Calculated properties

With transition-state theory on HSE06-D3(BJ)//r2SCAN+rVV10, we obtain for the reaction O-H* + AlMe3 → O-AlMe2* + CH4 (AlMe3 = trimethylaluminium) on OH-terminated amorphous HfO$_{2}$ (6.7 OH nm⁻²) (1.19 nm² cell, gas at 10 Pa) (remark: r2SCAN+rVV10 missed its lab check on sticking probabilities; one patch of a glass that a learned potential made) a log₁₀ of the net reaction rate per surface site (s⁻¹) at 150 °C, side reactions ignored of 4.5, a log₁₀ of the net reaction rate per surface site (s⁻¹) at 250 °C, side reactions ignored of 4.4, a log₁₀ of the net reaction rate per surface site (s⁻¹) at 350 °C, side reactions ignored of 4.4 and a log₁₀ of the net reaction rate per surface site (s⁻¹) at 450 °C, side reactions ignored of 4.4.
With transition-state theory on r2SCAN+rVV10, we obtain for the reaction MoO2Cl2 → MoO2Cl* + Cl* at a full inhibitor layer of ethanol (bound by EtOH → C2H5O* + ½ H2; 5.7 per nm²), less one molecule per cell, on bare Ru(0001) (1.57 nm² cell, gas at 10 Pa) (remark: not checked against measurements; from a constrained structure, not a true saddle; the adsorbed precursor is ionized, so this holds only at about one per cell; the inhibitors move aside, over an unknown barrier; the top may be a constrained point on the way into the layer; with estimated vibrations) a log₁₀ of the net reaction rate per surface site (s⁻¹) at 250 °C, side reactions ignored of 2.7, a log₁₀ of the net reaction rate per surface site (s⁻¹) at 400 °C, side reactions ignored of 2.0 and a log₁₀ of the net reaction rate per surface site (s⁻¹) at 550 °C, side reactions ignored of 1.6.
With transition-state theory on rev-vdW-DF2//r2SCAN+rVV10, we obtain for the reaction [C4H9O3P]H* + MoO2Cl2 → [C4H9O3P]MoO2Cl* + HCl at a full inhibitor layer of butylphosphonic acid (bound by BuPO3H2 + OH* → PC4H10O3* + H2O; 3.4 per nm²), less one molecule per cell, on amorphous SiO2 with 4.1 OH per nm² (1.45 nm² cell, gas at 10 Pa) (remark: not checked against measurements; a chelated product may be lower; one patch of a glass that a learned potential made; the slab has a lower form; with estimated vibrations) a log₁₀ of the net reaction rate per surface site (s⁻¹) at 250 °C, side reactions ignored of 3.1, a log₁₀ of the net reaction rate per surface site (s⁻¹) at 400 °C, side reactions ignored of 2.7 and a log₁₀ of the net reaction rate per surface site (s⁻¹) at 550 °C, side reactions ignored of 2.4.
With transition-state theory on rev-vdW-DF2//r2SCAN+rVV10, we obtain for the reaction MoCl5 → MoCl4* + Cl* at a full inhibitor layer of pyrrole (bound by pyrrole → C4H4N* + ½ H2; 4.7 per nm²), less one molecule per cell, on clean tungsten (110) surface (1.48 nm² cell, gas at 10 Pa) (remark: not checked against measurements; from a constrained structure, not a true saddle; the product can fall back, so it assumes a further step that takes 1 s; with estimated vibrations) a log₁₀ of the net reaction rate per surface site (s⁻¹) at 250 °C, side reactions ignored of 4.0, a log₁₀ of the net reaction rate per surface site (s⁻¹) at 400 °C, side reactions ignored of 0.5 and a log₁₀ of the net reaction rate per surface site (s⁻¹) at 550 °C, side reactions ignored of -2.1.
With transition-state theory on rev-vdW-DF2//r2SCAN+rVV10, we obtain for the reaction Ru(tmm)(CO)3 → C7H5O3Ru* + H* (by C-H scission; Ru(tmm)(CO)3 = tricarbonyl(trimethylenemethane)ruthenium) at a full inhibitor layer of butanethiol (bound by BuSH → C4H9S* + ½ H2; 5.9 per nm²), less one molecule per cell, on clean molybdenum (110) surface (1.54 nm² cell, gas at 10 Pa) (remark: not checked against measurements; an unconfirmed saddle; assumes that the H is carried off; with estimated vibrations) a log₁₀ of the net reaction rate per surface site (s⁻¹) at 150 °C, side reactions ignored of -9.0, a log₁₀ of the net reaction rate per surface site (s⁻¹) at 250 °C, side reactions ignored of -7.9 and a log₁₀ of the net reaction rate per surface site (s⁻¹) at 350 °C, side reactions ignored of -7.1.
With transition-state theory on rev-vdW-DF2//r2SCAN+rVV10, we obtain for the reaction [C5HF6O2]* + HfCl4 → Cl* + [C5HF6O2]HfCl3 at a full inhibitor layer of hexafluoroacetylacetone (enol) (bound by Hhfac + NH2* → C5HO2F6* + NH3; 1.7 per nm²), less one molecule per cell, on amorphous Si3N4 with 4.3 NH2 and 4.3 NH per nm² (1.16 nm² cell, gas at 10 Pa) (remark: not checked against measurements; from a constrained structure, not a true saddle; its edge-sharing tetrahedra may be unusually reactive; one patch of a glass that a learned potential made; other bonds change too; the slab has a lower form; with estimated vibrations) a log₁₀ of the net reaction rate per surface site (s⁻¹) at 150 °C, side reactions ignored of -10.1, a log₁₀ of the net reaction rate per surface site (s⁻¹) at 250 °C, side reactions ignored of -5.7 and a log₁₀ of the net reaction rate per surface site (s⁻¹) at 350 °C, side reactions ignored of -4.0.
Calculations on the reaction [C5H7O2]* + WCl5 → Cl* + [C5H7O2]WCl4 at a full inhibitor layer of acetylacetone (enol) (bound by Hacac + OH* → C5H7O2* + H2O; 3.6 per nm²) on OH-terminated amorphous Al$_{2}$O$_{3}$ (7.2 OH nm⁻²) (1.11 nm² cell, gas at 10 Pa) with transition-state theory on rev-vdW-DF2//r2SCAN+rVV10 (remark: not checked against measurements; from a constrained structure, not a true saddle; one patch of a glass that a learned potential made; the slab has a lower form; the true top may be higher; with estimated vibrations) yield a log₁₀ of the net reaction rate per surface site (s⁻¹) at 250 °C, side reactions ignored of -25.8, a log₁₀ of the net reaction rate per surface site (s⁻¹) at 400 °C, side reactions ignored of -20.2 and a log₁₀ of the net reaction rate per surface site (s⁻¹) at 550 °C, side reactions ignored of -16.6.
With transition-state theory on rev-vdW-DF2//r2SCAN+rVV10, we obtain for the reaction O-H* + Ru(tmm)(CO)3 → O-Ru(CO)3(tmm·H)* (Ru(tmm)(CO)3 = tricarbonyl(trimethylenemethane)ruthenium) on hydroxylated ($\bar{1}$11) surface of monoclinic ZrO$_{2}$, with 4.5 bridging OH groups per nm² (1.33 nm² cell, gas at 10 Pa) (remark: this method missed its lab check on sticking probabilities; a lower path may exist; the product can fall back, so it assumes a further step that takes 1 s; with estimated vibrations) a log₁₀ of the net reaction rate per surface site (s⁻¹) at 150 °C, side reactions ignored of -9.4, a log₁₀ of the net reaction rate per surface site (s⁻¹) at 250 °C, side reactions ignored of -10.2, a log₁₀ of the net reaction rate per surface site (s⁻¹) at 350 °C, side reactions ignored of -10.7 and a log₁₀ of the net reaction rate per surface site (s⁻¹) at 450 °C, side reactions ignored of -11.1.